monoclinic CoGe₂Zr₂ (space group C2/m), hafnium substituting for zirconium (15-fold site), with 12.5% hafnium by r2SCAN+rVV10 -> density of states within about 0.4 eV of the Fermi level 0.622 states/eV per atom
LaCuIn (space group P31m) by BLYP -> density of states within about 0.4 eV of the Fermi level 0.685 states/eV per atom
tetragonal Rh₉W₂Zn (space group P4/mmm), cobalt substituting for rhodium (site 4 of 4), with 11.1% cobalt by rMS-RPBEl -> density of states within about 0.4 eV of the Fermi level 0.757 states/eV per atom
rocksalt AsIn, tin substituting for indium, sublattice concentration 1/16 by LDA -> density of states within about 0.4 eV of the Fermi level 0.531 states/eV per atom
WMoCu2Al8 (space group P312), neutral B interstitial, 36-atom cell by LDA -> density of states within about 0.4 eV of the Fermi level 0.487 states/eV per atom
trigonal Ir₂Mg₃Y₃Zn (space group P31m), lanthanum substituting for yttrium, sublattice concentration 1/9 by r2SCAN -> density of states within about 0.4 eV of the Fermi level 0.602 states/eV per atom
rhombohedral CuLaO₃ (space group R3̄c) by r2SCAN+SOC -> density of states within about 0.4 eV of the Fermi level 0.243 states/eV per atom
orthorhombic Co₂Ni₃Si₁₀ (space group Immm) by PBEsol -> density of states within about 0.4 eV of the Fermi level 0.178 states/eV per atom
cubic Au₄BiIn₇ (space group P4̄3m), zinc substituting for indium (site 1 of 3), sublattice concentration 1/14 by PBEsol+SOC -> density of states within about 0.4 eV of the Fermi level 0.340 states/eV per atom
ZrSi2 (space group Cmcm), Sc substituting for Zr, 10% Sc by r2SCAN -> density of states within about 0.4 eV of the Fermi level 0.212 states/eV per atom
L12 Ni₃Pt (space group Pm3̄m), tungsten substituting for platinum, sublattice concentration 1/8 by r2SCAN -> density of states within about 0.4 eV of the Fermi level 1.148 states/eV per atom, spin polarisation near the Fermi level -58.04 %, net spin moment of the cell 17.64 μB, largest spin moment on one atom 0.819 μB
tetragonal GeScZn₂ (space group P4/mmm), neutral vacant germanium site, simulation box of 32 atoms by MS-PBEl -> density of states within about 0.4 eV of the Fermi level 0.380 states/eV per atom
orthorhombic PtRh₂Y₅ (space group Fmmm), neutral vacant platinum site, simulation box of 32 atoms by r2SCAN+SOC -> density of states within about 0.4 eV of the Fermi level 0.828 states/eV per atom
orthorhombic Au₂BaCuPt₂ (space group Cccm) by r2SCAN+SOC -> density of states within about 0.4 eV of the Fermi level 0.402 states/eV per atom, energy of mixing from BaPt2Au3 and BaPt2Cu3 in the P6/mmm structure -14.75 meV/atom
B1 CTi, silver substituting for titanium, sublattice concentration 1/16 by HSE06 -> density of states within about 0.4 eV of the Fermi level 0.136 states/eV per atom
tetragonal CoSi₂WZr (space group I4̄m2), manganese substituting for tungsten, sublattice concentration 1/5 by vdW-DF-cx -> density of states within about 0.4 eV of the Fermi level 0.883 states/eV per atom, spin polarisation near the Fermi level -16.80 %, net spin moment of the cell 5.326 μB, largest spin moment on one atom 1.937 μB
tetragonal Si₂Y₃ (space group P4/mbm), gadolinium substituting for yttrium (4-fold site), sublattice concentration 1/18 by r2SCAN -> density of states within about 0.4 eV of the Fermi level 0.681 states/eV per atom, spin polarisation near the Fermi level 12.04 %, net spin moment of the cell 11.55 μB, largest spin moment on one atom 7.047 μB
tetragonal Ag₄As₂Ba (space group P4₂/mnm) by PBEsol -> density of states within about 0.4 eV of the Fermi level 0.236 states/eV per atom, shear modulus (Hill average) 32.05 GPa, Young's modulus (Hill average) 84.73 GPa, elastic constant C11 108.7 GPa, elastic constant C12 63.55 GPa, elastic constant C13 60.67 GPa
W2N3 (space group P63/mmc), Br substituting for N (3-fold site), 1 in 24 by HISS -> density of states within about 0.4 eV of the Fermi level 0.202 states/eV per atom
MgRh4Zn2In (space group P4/mmm), Au substituting for Mg, 1 in 4 by r2SCAN+SOC -> density of states within about 0.4 eV of the Fermi level 0.500 states/eV per atom
orthorhombic Rh₂SnY₅ (space group Fmmm), neutral vacant tin site, simulation box of 32 atoms by r2SCAN -> density of states within about 0.4 eV of the Fermi level 0.851 states/eV per atom
Ti5V3C2N2 (space group Cm), Si substituting for C (next to 3 Ti and 3 V), 1 in 4 by optB88-vdW -> density of states within about 0.4 eV of the Fermi level 0.684 states/eV per atom
triclinic C₂OZr₄ (space group P1̄) by TM -> density of states within about 0.4 eV of the Fermi level 0.342 states/eV per atom
tetragonal Ge₅SnY₈ (space group I4̄), neutral tin on the germanium site (site 1 of 2), simulation box of 28 atoms by r2SCAN -> density of states within about 0.4 eV of the Fermi level 0.385 states/eV per atom
monoclinic CaGa₅Ru₂ (space group C2/m) by HSE06 -> density of states within about 0.4 eV of the Fermi level 0.335 states/eV per atom
monoclinic N₅Nb₄Ta (space group Cm) by PBEsol -> density of states within about 0.4 eV of the Fermi level 0.147 states/eV per atom
α-CNb₂ (space group Pnma), silicon substituting for carbon, sublattice concentration 1/8 by HISS -> density of states within about 0.4 eV of the Fermi level 0.233 states/eV per atom
Sc2Ge2Te5 (space group R3m), Sb substituting for Te (site 4 of 5), 1 in 20 by r2SCAN -> density of states within about 0.4 eV of the Fermi level 0.179 states/eV per atom
tetragonal As₂CuU (space group P4/nmm) by PBEsol+SOC -> density of states within about 0.4 eV of the Fermi level 1.403 states/eV per atom, largest spin moment on one atom 1.585 μB, largest orbital moment on one atom, in size 2.104 μB
monoclinic La₂PPd₂Pt₆ (space group Cm), neutral vacant platinum site (6-fold site), simulation box of 33 atoms by HSEsol -> density of states within about 0.4 eV of the Fermi level 0.355 states/eV per atom
trigonal CoCu (space group P3m1), nickel substituting for copper (site 4 of 4), with 6.25% nickel by vdW-DF-cx -> density of states within about 0.4 eV of the Fermi level 0.787 states/eV per atom, spin polarisation near the Fermi level -50.09 %, net spin moment of the cell 25.26 μB, largest spin moment on one atom 1.603 μB
tetragonal Ga₅IrZr (space group P4/mmm), germanium substituting for gallium (12-fold site), sublattice concentration 1/20 by optB88-vdW -> density of states within about 0.4 eV of the Fermi level 0.398 states/eV per atom